Relaxed structures from a DFT study of the aqueous cleavage of the Ta-O bond of TaO(OH)2-OTaO(OH)2 (a cluster model of Ta2O5) by HF; 6 further explicit waters

They can include metastable forms and fragments. Learned potentials proposed many of the starting structures.

The reactants' complex (1 F, 17 H, 13 O and 2 Ta atoms, singlet), relaxed in B3LYP-D4 in a continuum of water:
33
pbc="F F F"
O 2.614 -1.253 -0.495
Ta 1.108 -0.811 -1.547
O 1.102 -2.398 -2.659
O 1.976 0.301 -2.868
O 0.432 0.599 -0.428
Ta -0.158 1.835 0.953
O -1.492 2.598 -0.295
O 0.109 3.558 1.84
O -1.102 0.869 2.112
F 2.802 -0.7 1.967
O -0.128 -2.084 -0.148
O 0.346 -1.605 2.352
O 1.88 1.548 1.651
O -0.866 -0.532 -2.514
O -2.747 -1.048 0.842
O -2.913 0.558 -1.397
H 0.414 -2.954 -3.05
H 2.225 1.221 -2.69
H 0.71 4.246 1.516
H 2.747 -1.072 0.488
H -1.989 3.387 -0.03
H 0.075 -1.947 0.844
H -0.064 -3.037 -0.318
H 1.29 -1.305 2.314
H -0.17 -0.775 2.434
H 2.161 2.112 2.389
H 2.294 0.606 1.789
H -1.684 -0.096 -2.08
H -1.186 -1.193 -3.147
H -2.044 -1.596 0.447
H -2.244 -0.385 1.366
H -3.007 -0.023 -0.603
H -2.492 1.376 -1.033

The products' complex (1 F, 17 H, 13 O and 2 Ta atoms, singlet), relaxed in B3LYP-D4 in a continuum of water:
33
pbc="F F F"
O 0.459 0.802 2.16
Ta 1.917 -0.185 1.898
O 1.392 -1.87 2.645
O 3.417 0.178 3.078
O 2.066 -0.912 0.041
Ta -0.743 1.684 -1.733
O -2.211 0.648 -2.47
O 1.104 2.287 -1.176
O -1.669 3.378 -1.773
F 0.016 1.973 -3.536
O 2.683 1.61 0.766
O -2.389 -1.087 0.602
O -1.096 1.341 0.119
O -1.244 -2.398 2.753
O -1.262 -2.401 -1.527
O 0.298 -0.267 -1.856
H 0.43 -2.121 2.71
H 3.51 1.005 3.574
H 1.706 2.478 -1.912
H -1.828 3.91 -2.568
H -2.252 -0.269 -2.777
H 3.57 1.529 0.382
H 2.066 1.892 0.009
H -2.022 -0.187 0.428
H -3.349 -0.972 0.657
H -0.498 1.2 0.91
H 2.029 -1.879 -0.022
H -1.672 -1.932 1.994
H -1.466 -3.334 2.632
H -1.788 -2.017 -0.784
H -1.901 -2.577 -2.234
H 1.006 -0.424 -1.167
H -0.282 -1.082 -1.822

An intermediate (1 F, 17 H, 13 O and 2 Ta atoms, singlet), relaxed in B3LYP-D4 in a continuum of water:
33
pbc="F F F"
O 1.626 -1.901 -0.076
Ta 0.097 -1.678 -0.965
O -0.122 -3.448 -1.787
O 0.529 -0.899 -2.77
O -0.436 0.192 -0.527
Ta -0.466 1.894 0.268
O 0.383 0.996 2.09
O -2.186 1.742 1.047
O -0.824 2.871 -1.352
F -0.043 3.547 1.25
O -1.444 -2.137 0.294
O 2.774 0.102 1.28
O 1.7 2.032 -0.266
O -3.565 -0.475 0.664
O -0.941 -1.151 2.789
O 2.04 1.334 -2.779
H -0.881 -3.692 -2.336
H 0.785 -1.52 -3.468
H -2.759 0.92 0.95
H -0.753 3.831 -1.464
H -0.137 0.183 2.396
H -1.115 -1.584 1.914
H -1.7 -3.071 0.322
H 3.629 -0.098 1.687
H 2.463 -0.717 0.805
H 2.287 1.418 0.243
H 1.852 1.809 -1.238
H -2.831 -1.127 0.512
H -4.021 -0.788 1.46
H 1.321 0.682 2.003
H -0.365 -1.764 3.27
H 1.636 1.976 -3.383
H 1.468 0.521 -2.837

An intermediate (1 F, 17 H, 13 O and 2 Ta atoms, singlet), relaxed in B3LYP-D4 in a continuum of water:
33
pbc="F F F"
O 0.51 1.947 1.867
Ta -0.837 0.683 1.473
O -0.054 -0.817 2.596
O -2.469 -0.882 1.036
O -0.006 -0.226 -0.037
Ta 0.437 -1.75 -1.094
O -1.29 -2.617 -0.548
O 2.325 -1.222 -1.318
O -0.152 -1.013 -2.745
F 0.935 -3.565 -1.677
O -2.09 1.175 2.865
O -1.8 1.737 0.064
O 1.152 -2.475 0.949
O -0.68 1.603 -2.413
O 2.524 2.772 0.394
O 2.134 1.541 -1.98
H -0.545 -1.181 3.346
H -2.852 -1.298 1.825
H 2.395 2.357 -0.503
H -0.419 -0.053 -2.766
H -2.116 -1.628 0.462
H -2.963 0.853 3.128
H -2.503 2.36 0.3
H 0.994 -3.407 1.168
H 3.062 -1.519 -0.765
H -1.149 1.713 -1.543
H 0.711 -1.925 1.674
H -1.134 2.179 -3.045
H 2.51 3.728 0.239
H 1.279 2.286 1.312
H 2.277 0.591 -1.771
H -1.359 -3.557 -0.329
H 1.171 1.609 -2.163

An intermediate (1 F, 17 H, 13 O and 2 Ta atoms, singlet), relaxed in B3LYP-D4 in a continuum of water:
33
pbc="F F F"
O -0.571 2.166 2.057
Ta -1.191 0.513 1.887
O 0.217 -0.874 2.319
O -3.006 0.483 1.039
O -0.585 0.093 -0.06
Ta -0.939 -1.647 -1.245
O -2.802 -1.32 -0.944
O 1.244 -1.557 -1.464
O -1.124 -3.129 -2.384
F -0.771 -0.356 -2.718
O -1.976 0.266 3.656
O 2.476 -1.339 0.871
O -0.535 -2.639 0.355
O 1.222 3.714 0.761
O 2.367 0.521 -2.67
O 0.605 2.128 -1.33
H 0.293 -1.148 3.245
H -3.783 0.524 1.616
H 1.638 -0.819 -2.017
H -1.076 -3.782 -3.091
H -3.055 -0.663 -0.239
H -2.406 -0.559 3.928
H 3.054 -0.561 0.863
H 1.713 -1.094 1.456
H 1.744 -1.522 -0.592
H 2.105 3.556 1.127
H -0.201 -2.213 1.178
H 0.604 3.194 1.336
H 1.785 1.207 -2.259
H 2.23 0.609 -3.626
H -0.158 0.861 -0.541
H -0.019 2.617 -1.888
H 0.901 2.769 -0.628

An intermediate (1 F, 17 H, 13 O and 2 Ta atoms, singlet), relaxed in B3LYP-D4 in a continuum of water:
33
pbc="F F F"
O -1.795 0.307 -1.241
Ta -0.98 1.766 0.232
O -2.418 3.06 0.058
O -2.109 0.628 1.399
O 0.52 0.225 0.31
Ta 0.69 -1.874 0.687
O 1.706 -2.176 -0.738
O 0.668 -3.624 1.56
O -0.647 -1.274 2.524
F 2.083 -1.228 1.969
O -0.058 2.435 -1.328
O 0.001 2.613 1.622
O -1.106 -2.033 -0.167
O 1.594 -1.259 -3.285
O 1.831 1.299 3.079
O -0.292 0.657 -3.422
H -2.411 3.759 -0.614
H -2.87 0.125 1.072
H -1.858 -2.288 0.391
H -0.182 -0.974 3.321
H -1.352 0.365 -2.131
H -0.022 1.998 -2.207
H -0.62 0.722 -4.331
H 2.71 1.704 3.127
H 0.716 2.169 2.16
H 1.665 -1.597 -2.355
H -1.623 -0.625 -0.915
H 2.483 -0.943 -3.507
H -1.239 -0.521 2.242
H 1.975 0.416 2.675
H 1.38 0.593 0.055
H 1.142 -4.381 1.184
H 0.418 -0.043 -3.422

The products' complex (1 F, 17 H, 13 O and 2 Ta atoms, singlet), relaxed in B3LYP-D4 in a continuum of water:
33
pbc="F F F"
O -0.926 -0.24 1.518
Ta 0.5 -1.643 1.639
O -0.452 -2.642 3.032
O 2.205 -2.504 2.073
O 0.051 -2.51 0.134
Ta -1.219 0.169 -2.627
O -2.601 -0.848 -3.538
O 0.552 0.731 -1.771
O -1.929 1.911 -3.057
F -0.077 0.127 -4.244
O 1.704 -0.279 0.332
O 1.015 2.438 2.463
O -1.901 0.112 -0.87
O 0.139 2.886 -0.079
O 1.256 -0.085 3.171
O -0.32 -1.851 -2.305
H -1.42 -2.679 3.031
H 2.841 -2.247 2.755
H 1.28 0.858 -2.398
H -1.918 2.296 -3.946
H -2.598 -1.738 -3.917
H 1.238 0.098 -0.483
H 2.145 0.467 0.768
H 0.672 2.575 1.541
H 0.413 2.935 3.038
H -1.553 0.007 0.068
H -0.17 -2.137 -1.332
H 0.286 2.134 -0.702
H -0.82 3.026 -0.092
H 2.14 -0.195 3.553
H 1.168 0.887 2.924
H -0.966 0.548 2.079
H -0.733 -2.602 -2.76

The reactants' complex (1 F, 17 H, 13 O and 2 Ta atoms, singlet), relaxed in B3LYP-D4 in a continuum of water:
33
pbc="F F F"
O 2.022 -1.9 -0.279
Ta 0.49 -1.371 -1.274
O 0.842 -2.372 -2.92
O 1.295 0.285 -2.041
O -0.269 -0.411 0.243
Ta -0.961 1.228 0.939
O -1.802 1.775 -0.745
O -1.022 2.896 1.91
O -2.497 0.409 1.703
F 2.454 -0.626 1.902
O -0.873 -2.771 -0.826
O -2.881 -2.126 0.925
O 0.453 0.688 2.503
O -1.316 -0.405 -2.374
O 0.872 2.096 -0.061
O 3.183 1.819 1.257
H 0.363 -3.103 -3.334
H 1.002 0.65 -2.889
H -0.417 3.478 2.391
H 2.225 -1.439 0.596
H -1.562 2.602 -1.19
H -1.095 -3.462 -1.466
H -2.709 -0.537 1.446
H -2.175 -2.366 0.269
H -3.72 -2.274 0.461
H 0.734 1.368 3.134
H 1.274 0.1 2.274
H -1.59 0.421 -1.897
H -2.1 -0.977 -2.382
H 1.077 1.544 -0.864
H 1.721 2.076 0.469
H 3.054 0.862 1.485
H 3.929 1.843 0.638
